{"compound": "PbCdSSe", "space_group": "R3m", "system": "(11-20) surface, 4.1 Å film", "method": "HSE06@PBE", "calculated smallest direct gap [eV]": 3.034}
{"compound": "Janus SnSSe", "space_group": "P3m1, trigonal", "system": "atomically thin sheet, 5-layer slab", "method": "HSE06@PBE", "calculated smallest direct gap [eV]": 1.322}
{"compound": "zinc-blende AlP", "space_group": "F-43m", "system": "(110) surface, 15.5 Å film", "method": "HSE06@PBE", "calculated smallest direct gap [eV]": 2.416, "lab value": "bulk AlP (zincblende, F-43m): smallest direct gap 3.62 eV (300 K, excitonic gap, photoluminescence)"}
{"compound": "Bi₂SSeTe", "space_group": "R3m, rhombohedral", "system": "atomically thin sheet, 2-layer slab", "method": "PBE+D3(BJ)", "calculated smallest direct gap [eV]": 0.532}
{"compound": "ZrO2", "system": "(100) film, about 9 Å thick, with Hf for the outermost Zr", "method": "HSE03", "calculated smallest direct gap [eV]": 4.417}
{"compound": "Cs2CdF4", "space_group": "I4/mmm", "method": "r2SCAN+rVV10", "calculated smallest direct gap [eV]": 5.323}
{"compound": "MgO", "space_group": "F4̄3m, cubic", "system": "(110) facet, 11.2-Å-thick slab", "method": "HSE06@PBE", "calculated smallest direct gap [eV]": 4.810, "lab value": "bulk MgO (rock-salt, Fm-3m): band gap 8.0 eV (approximate value)"}
{"compound": "2H-SiC", "space_group": "P6₃mc, hexagonal", "method": "HSE06@PBE", "calculated smallest direct gap [eV]": 5.079, "lab value": "SiC (cubic, F-43m): smallest direct gap 6.0 eV (300 K)"}